Computed values

| compound | space group | case | method | remark | result |
|---|---|---|---|---|---|
| α-cristobalite SiO₂(101) at a coverage of 4.9 NH₂ nm⁻² | - | reaction N-H* + AlMe2(OiPr) → N-AlMe(OiPr)* + CH4 (first ligand exchange), in-plane supercell area 1.63 nm² | r2SCAN+rVV10 | this method missed its lab check on barriers; the surface is metastable, as it has a lower form | E_a from the adsorbed state 1.29 eV; saddle-point energy relative to the separated reactants -0.37 eV; barrier for the back reaction of the adsorbed products 2.07 eV |
| Si₂₇C₁₈O₄₅H₅₄ supercell representing low-k OSG (SiCOH) with 2 terminal methyls per 3 Si | - | reaction Si-CH3 + CH3OH → Si-OCH3 + CH4 of one molecule with one Si-CH3 bond, avg. over 3 typical bond sites | r2SCAN+rVV10 | barely checked against measurements; the glass is a bond-switching model; probably about 0.2 eV too low, to judge by coupled cluster on molecules | transition state energy E_TS (referenced to the free gas and pristine glass) 1.74 eV; barrier to reaction from the molecule's energetically most favourable state beside the bond 2.07 eV |
| amorphous oxide with a metal composition of In:Ga:Zn = 3:1:2 | - | In atom (with a share of the trapped electrons; neighbours O at 2.15, 2.15, 2.20 and 2.54 Å; nearest metal Ga at 2.84 Å; 1.81 Å from the defect) at an O vacancy (charge 0; the missing O was bonded to 2 In and 1 Ga; nearest metals Ga at 1.5 Å, In at 1.8 Å, In at 2.5 Å, Ga at 3.4 Å and Zn at 3.5 Å) | r²SCAN | not checked against measurements; a learned potential made the glass; with the core hole its sign may differ | ΔE_B(In 1s, initial state) with respect to the pristine-film In average 0.58 eV; In 1s BE shift (initial state only, same atom, defective minus pristine) 0.22 eV |
| gas-phase reaction Co(tmeda)Cl2 → CoCl2 + tmeda | - | tmeda: tetramethylethylenediamine | a collision-limit estimate on r2SCAN-D4//PBE0-D3(BJ) with Lindemann falloff | not checked against measurements | log10 of the upper-bound rate coefficient in s⁻¹ (300 °C, 100 Pa N₂ buffer gas) -0.4 |
| monoclinic O₂Zr | P2₁/c, No. 14 | hydrogen interstitial, charge 0, spin 1/2, about C1 symmetry, nucleus: Zr with 7 O at 2.13 to 2.26 Å and 1 H at 2.36 Å, with the most spin | PBEsol on HSE06 geometries | hardly checked against measurements for such a metal; this charge is never the stable one; much of the isotropic part may be the PAW potential's error; the isotropic part is numerically unsure by about 3 MHz; the orbital term is left out, and may be large; the isotropic part lacks core polarization | a_iso(⁹¹Zr) 31.5 MHz |
| *CH₃CH → *CH₃C + *H over Ru(10-11) | - | - | harmonic transition-state theory on optB88-vdW//rev-vdW-DF2 | the same calculation in rev-vdW-DF2 missed its lab check on barriers | log10 k_fwd (s⁻¹) at 200 °C 12.8; log10 k_fwd (s⁻¹) at 300 °C 12.9; log10 k_fwd (s⁻¹) at 400 °C 13.0; log10 of the reverse rate constant in s⁻¹ at 300 °C, per site at unit coverages 4.3 |
| a-Si₂N₂O | - | one Ne atom, diffusion bottleneck of a single cell, in an Si6N5O1 ring, centered 1.92 Å from the closest atom of the guest-free glass, closest contact d(Ne–O) = 2.19 Å | r2SCAN+rVV10 | a learned potential made the glass | jump distance 6.4 Å; largest net atomic displacement in the glass network on barrier crossing 0.1 Å; single-jump E_a from the less stable side (coarser settings) 0.90 eV; ΔE‡ for that one hop from the deeper to the shallower site (coarser settings) 1.57 eV |
| unmodified copper (111) | - | ordered monolayer of the phosphonic acid C8H19O3P (R-PO(OH)2 → RPO3* + H2, R = octyl) | BEEF-vdW on rev-vdW-DF2 geometries | not checked against measurements; a small difference, which magnifies errors; at one density or more, includes a rearrangement of the surface | energy change per molecule added on taking the packing density from 4.55 to 5.21 per nm² (negative if energy is released) 2.1 eV |
| fluorinated wurtzite ZnO(0001) surface with 5.6 bridging F atoms per nm², following uptake of 3.7 HF molecules per nm² | - | reaction HF(g) → HF(surface, split or whole), 1.08 nm² slab cell | RPBE//r2SCAN+rVV10 | not checked against measurements; a rebuilt layer, which a real surface needn't reach; the polar slab has an unscreened field | cumulative average reaction energy up to this coverage, starting from zero -0.99 eV; interval-averaged reaction energy (coverage from 1.9/nm² to the current coverage) -0.89 eV |
| alpha-GaN | - | cobalt interstitial, charge +2, spin 3/2, about C3v symmetry, nucleus: N with 4 Ga at 2.00 to 2.09 Å and 1 Co at 2.04 Å, 2.04 Å from the atom with the most spin, mean of 3 alike | PBEsol on HSE06 geometries | the sign means little, as η is near 1 | C_Q(¹⁴N) -0.67 MHz |
| wurtzite ZnO with Li on 4.17% of the cation sites and B on 4.17% of the cation sites | - | stress-free, one quasi-random Zn44Li2B2O48 cell, single domain | HSE06 | not checked against measurements | elastic stiffness constant C11 207 GPa; elastic stiffness constant C12 114 GPa; elastic stiffness constant C13 98 GPa; elastic stiffness constant C33 216 GPa; elastic stiffness constant C44 44 GPa |
| the aqueous oxidation of the Si-Si bond of Si(AsH2)(SiH3)(OH)-SiH3 (a cluster model of silicon with arsenic) by HO2⁻ | - | 3 further explicit waters, etchant at 1 mol/L, multistep oxidation | PBE0-D3(BJ)/SMD//B3LYP-D4 | this method missed its lab check; the change with temperature is unreliable | log10 of the pseudo-first-order Eyring rate constant per bond in s⁻¹ at 80 °C and 1 mol/L etchant 6.5 |
| reaction NiF(OH)(g) + e⁻ → Ni(OH)⁺(g) + F⁻(g) + e⁻ | - | - | CCSD(T)//ωB97X-D3(BJ) | not checked against measurements | 0 K thermochemical threshold energy 10.26 eV |
| H₂O₂-induced oxidation in water of the Si–Ge linkage in a SiHF₂–GeH₃ cluster representing SiGe | - | 3 extra explicit H2O, [etchant] = 1 M, multistep oxidation pathway | ωB97M-V/SMD//B3LYP-D4 | this method missed its lab check; ωB97M-V's barriers for Ge and SiGe are far above those from measured etch rates | gas-phase electronic component of the free-energy barrier at 25 °C -23.9 kJ mol⁻¹; implicit solvation contribution to the free energy barrier at 25 °C 32.4 kJ mol⁻¹; ZPE contribution to ΔG‡ at 25 °C 0.4 kJ mol⁻¹; thermal enthalpy term in the activation free energy at 25 °C -1.5 kJ mol⁻¹; entropic contribution (−TΔS‡) to the Gibbs free energy of activation at 25 °C 54.7 kJ mol⁻¹ |
| fluorinated monoclinic HfO2(-111), with 18.3 F per nm² | - | ligand transfer F* + AlCl(CH3)2 → Cl* + AlF(CH3)2, which hands Cl to a top Hf atom (originally bonded to 5 F and 3 O; already with 2 Cl in place of as many F; already 2.8 Å from its original site), 1.31 nm² cell | rev-vdW-DF2//r2SCAN+rVV10 | not checked against measurements; the starting surface has a lower form; the surface is metastable, as it has a lower form | E_ads before reaction (negative = bound) -1.16 eV; ΔE_rxn (separated reactants → separated products) -0.08 eV; reaction energy before product desorption, relative to the separated reactants -1.46 eV; energy to desorb the gaseous product 1.38 eV |
| Zn–Cs pair (neutral atoms, isolated) | - | lowest of the calculated electronic states | scalar-relativistic r2SCAN | - | HOMO energy at 0.3 Å -2.32 eV; HOMO energy at 0.35 Å -2.35 eV; HOMO energy at 0.4 Å -1.74 eV; HOMO energy at 0.45 Å -3.69 eV; HOMO energy at 0.5 Å -3.95 eV; HOMO energy at 0.6 Å -2.79 eV |
| CHC(O)O adsorbate on Rh(211) | - | - | optB88-vdW//rev-vdW-DF2 | the same calculation in rev-vdW-DF2 missed its lab check | formation energy relative to CH₄(g), H₂O(g) and H₂(g) 2.41 eV |
| dissociative attachment of an electron to an isolated Al(SH) molecule yielding SH⁻ and atomic Al | - | - | B2GP-PLYP-D3(BJ)//ωB97X-D3(BJ) | not checked against measurements | 0 K thermochemical threshold energy 1.68 eV |
| TiSi2 | Fddd | P trapped at a vacancy of Ti | r²SCAN | not checked against measurements; a lower, broken-up form of the interstitial isn't counted | log₁₀ c_v for 50% P trapping at 100 °C (c_v in vacancies per host atom) -29.1; log₁₀ c_v for 50% P trapping at 400 °C (c_v in vacancies per host atom) -16.2; log₁₀ c_v for 50% P trapping at 800 °C (c_v in vacancies per host atom) -10.2 |
| AlN | P6₃mc, No. 186 | cleavage fracture on a (10-10) plane decorated with Mg_Al substitutional defects, wurtzite, 1.62 Mg atoms/nm² (1 per 4 primitive surface cells), charge-neutral supercell, cleaved across an interlayer spacing of 1.79 Å, both faces terminated by Al and N, Mg at the relaxed surface after cleavage | r²SCAN | - | partial charge on magnesium from Bader analysis 1.64 e; nearest Mg–N separation 1.983 Å; Mg height above the topmost host atom 0.10 Å; Mg magnetic moment 0.00 μ_B |
| OH/4H-SiC(0001) (1 ML, Si on-top sites) | - | band of the Si-O stretch of OH bonded to Si (mixed with the motion of the slab's own bonds; the higher in wavenumber of 2 such; one mode per cell), 1.0 nm² per periodic cell | PBEsol | not checked against measurements; an idealized termination; rough, from few k-points | IR intensity per cell summed over both in-plane directions 42 km/mol |
| gaseous Mg(tmeda)(hfac)2 | - | from the crystal with space group C2/c, 2 formula units per primitive cell | rev-vdW-DF2 | - | permanent dipole moment 7.14 D; mean bond length ⟨d(Mg–O)⟩ 2.049 Å; mean bond length ⟨d(Mg–N)⟩ 2.256 Å |
| gas-phase dissociation GaMe3(SMe2)⁺ → GaMe2(SMe2) + CH3⁺ | - | - | ωB97M-V//ωB97X-D3(BJ) | not checked against measurements | dissociation energy at 0 K 5.27 eV |
| Si(100)-(2×1), with one H on each dimer atom | - | Si atom (in C3H9Si; bonded to 3 C, and to Si of the surface) of the adsorbed product of the step Si-H* + SiMe3(NMe2) → Si-SiMe3* + HNMe2, coverage 0.85 per nm² | r2SCAN on r2SCAN+rVV10 geometries | the product may have lower forms | Bader charge on Si in the ground state 2.31 e; QTAIM charge of Si in the presence of the core hole, including the hole's charge 0.97 e; increase in the adsorbate's Bader electron population with the core hole (an overestimate of the charge transfer) 0.96 |
| Al₂Au | Fm-3m, No. 225 | oxygen trapped by the aluminum vacancy, 3-fold Al-coordinated O, one Au atom transferred from the Au to the Al sublattice | r²SCAN | - | O vibrational energy ħω (lowest of three modes, frozen host lattice) 30 meV; second-lowest of the three local vibrational mode energies of O (host atoms fixed) 60 meV; energy of the highest of the three local vibrational modes of O in a frozen host lattice 61 meV |
| reaction Al(CH3)2Cl* → Al(CH3)2* + Cl* on Al-terminated θ-CuAl2(001) precovered with 2.2 acac per nm² | - | 1.83 nm² cell, acac: acetylacetonate | harmonic transition-state theory on rev-vdW-DF2 | this method missed its lab check on clean surfaces' barriers; the surface itself rearranges; the layer has a lower arrangement that the search missed; the saddle has no imaginary mode on a rigid slab; may be too fast, as any rise to the separated fragments isn't counted | log10 k_fwd (s⁻¹) at 200 °C 4.1; log10 k_fwd (s⁻¹) at 300 °C 5.5; log10 k_fwd (s⁻¹) at 400 °C 6.5 |
| surface reaction WO(C₂H₄)F₃_ads → WOF₃_ads + C₂H₄_ads over W(110) | - | - | RPBE//rev-vdW-DF2 | this method puts whole depositions too far uphill | reaction energy E_rxn, non-interacting separate adsorbates -0.93 eV |
| wurtzite CoO(0001) with 5.7 bridging OH per nm² (a model of cobalt's native oxide) | - | tricarbonyl(trimethylenemethane)ruthenium adsorbed on a full inhibitor layer of acetic acid (bound by AcOH + OH* → C2H3O2* + H2O; 5.7 per nm²), 1.40 nm² cell | optB88-vdW//r2SCAN+rVV10 | not checked against measurements; this method nearly closes the oxide's gap | E_ads of the molecule (negative = bound) -0.56 eV |
| amorphous InGaZnO4 | - | Zn atom (bonded to 4 O; 3.05 Å from the defect) at an O vacancy holding one H (charge -1; as H on metal; the missing O was bonded to 2 In and 1 Zn; nearest metals In at 2.0 Å, In at 2.1 Å, Zn at 2.4 Å, Ga at 2.8 Å and Ga at 2.9 Å) | HSE06 on r2SCAN geometries | such values missed their lab check; a learned potential made the glass; metals trap two of the electrons, and in HSE06 such forms are almost never as stable as charge +1 | ⁶⁷Zn quadrupolar coupling constant C_Q 20.5 MHz |
| aqueous cleavage of the Sn-O bond of Sn(CH3)(OH)2-OSn(OH)2CH3 (a cluster model of a tin-oxo resist) by acetic acid | - | 3 additional explicit waters, etchant concentration 1 mol/L, via initial coordination of the entering group to the metal | ωB97M-V/C-PCM//B3LYP-D4 | this method missed its lab check; rough, as its top isn't a saddle; the metal has fewer neighbors than in many solids, so may react far more easily than its film; the metal may hold too few waters; ωB97M-V's barriers on metals are below measured ones; forms with a further bridge, which can be much lower, were left out | activation free energy at 25 °C (largest rise from the reactants or any earlier minimum) 21.9 kJ mol⁻¹; log10 of the pseudo-first-order Eyring rate constant per bond in s⁻¹ at 25 °C and 1 mol/L etchant 9.0 |
| H on O's site in a stack of monoclinic HfO₂(010) between W(110) electrodes | - | interface #1, 1.5 Å from the electrode's outermost atomic layer, first shell of 1 Hf and 2 W, 9.4×10¹³/cm² | LAK | one site in one model; includes another atom's leaving its site | number of electrons the electrode gains from the defect, from Bader analysis 0.45; charge state of the H atom by Bader charge partitioning -0.62 e |
| gallium zinc oxide (amorphous, 1 Ga per 2 Zn) | - | Zn atom (bonded to 3 O; to 4 O without the defect; 1.49 Å from the defect) at an O vacancy (charge 0; the missing O was bonded to 4 Zn; nearest metals Zn at 1.5 Å, Zn at 1.5 Å, Zn at 1.8 Å, Ga at 2.9 Å and Zn at 3.0 Å) | r²SCAN | not checked against measurements; a learned potential made the glass; with the core hole its sign may differ | ΔE_B(Zn 1s, initial state) with respect to the pristine-film Zn average 0.40 eV; Zn 1s BE shift (initial state only, same atom, defective minus pristine) 0.45 eV |